DFT results

DFT-PBEsol predicts that a neutral vacant barium site in BaGaPd [P6_3/mmc] (24-atom simulation cell) has a density of states within about 0.4 eV of the Fermi energy of 0.702 states/eV per atom.
BLYP predicts that Sr2CuO3 (distrontium cuprate) [Immm] has a density of states within about 0.4 eV of the Fermi energy of 0.128 states/eV per atom.
MGGAC gives a neutral vacant oxygen site in O6PtRa2Sc [Fm-3m] (40-atom simulation cell) a density of states within about 0.4 eV of the Fermi energy of 0.501 states/eV per atom.
AM05 predicts that Ru substituting for Ir in TiIrCoAl [F-43m] (1 in 8) has a density of states within about 0.4 eV of the Fermi energy of 0.533 states/eV per atom, a spin polarization around the Fermi energy of 35.69 %, a net spin magnetic moment per cell of 7.06 μ_B and a largest single-site spin moment (m_max) of 0.873 μ_B.
HISS gives GeSi5C5Sn [Pm] a density of states within about 0.4 eV of the Fermi energy of 0.044 states/eV per atom.
DFT-PBEsol gives tantalum substituting for vanadium in Nb6PdV [I4/mmm] (1 of 4 replaced) a density of states within about 0.4 eV of the Fermi energy of 0.991 states/eV per atom.
DFT (r2SCAN) predicts that a neutral vacant platinum site (site 3 of 4) in Cu2Pt9Ti [P4/mmm] (48-atom simulation cell) has a density of states within about 0.4 eV of the Fermi energy of 0.833 states/eV per atom.
HSEsol predicts that LiBC [P-6m2] has a density of states within about 0.4 eV of the Fermi energy of 0.029 states/eV per atom, a Voigt–Reuss–Hill shear modulus of 126.6 GPa, a Hill-averaged Young's modulus of 301.4 GPa, an elastic tensor component C11 of 687.6 GPa, an elastic tensor component C12 of 104.7 GPa and an elastic tensor component C13 of -14.25 GPa.
GFN1-xTB (tight binding) gives molybdenum substituting for niobium in NbS (niobium monosulfide) [P-3m1] (1 of 18 replaced) a density of states within about 0.4 eV of the Fermi energy of 1.645 states/eV per atom.
DFT-PBEsol predicts that tantalum substituting for niobium in MoNbW6 [Cmmm] (1 of 4 replaced) has a density of states within about 0.4 eV of the Fermi energy of 0.428 states/eV per atom.
DFT (LDA) predicts that C15 Cr2Ti has a density of states within about 0.4 eV of the Fermi energy of 0.689 states/eV per atom.
optB88-vdW gives a neutral Ca vacancy in Ca3TlN [Pm-3m] (40-atom cell) a density of states within about 0.4 eV of the Fermi energy of 0.695 states/eV per atom.